{"formula": "Mg2SnSiAs4", "sg": "#82", "xc": "HSE12", "hole effective mass (harmonic mean over directions) [m₀]": 0.311, "energy relative to the composition-weighted average of MgSiAs2 and MgSnAs2 in their I-42d forms [meV atom⁻¹]": 3.788}
{"formula": "Ga6Al4P8SbAs", "sg": "#6", "xc": "PBEsol+D3(BJ)", "remark": "doubtful: it includes the strain energy of another functional's geometry", "energy relative to the composition-weighted average of Ga3Al2P4As and Ga3Al2P4Sb in their R3m forms [meV atom⁻¹]": 0.777}
{"formula": "Na2CdBr4", "sg": "#65", "case": "neutral sodium antisite on the cadmium site (NaCd), simulation box of 28 atoms", "xc": "DSH", "remark": "doubtful: the run may have ended in a false, metastable or unconverged electronic or spin state", "computed largest energy gap near the Fermi level [eV]": 5.063}
{"formula": "Y3AlSe2", "case": "(001) surface slab, thickness ≈ 13 Å, indices referred to the ordered cell, Sc substituted for the outermost Y", "xc": "HSE12s", "work function [eV]": 3.1}
{"formula": "Rh4Co5", "sg": "#139", "xc": "r²SCAN", "heat of formation [eV/atom]": 0.0}
{"formula": "SrZnCl4", "sg": "#88", "case": "(001) face, film thickness 10.7 Å", "xc": "HSE", "surface energy σ [J/m2]": 0.2}
{"formula": "Hf2Zr2Al3", "sg": "#65", "case": "neutral missing hafnium atom (VHf), simulation box of 28 atoms", "xc": "GGA-PBEsol", "near-Fermi-level density of states (DOS, window half-width ≈ 0.4 eV) [states/eV per atom]": 0.688}
{"formula": "Ti2CuSn", "sg": "P4/mmm", "case": "neutral Sn-on-Ti antisite, 32-atom cell", "xc": "SOGGA11", "near-Fermi-level density of states (DOS, window half-width ≈ 0.4 eV) [states/eV per atom]": 0.923}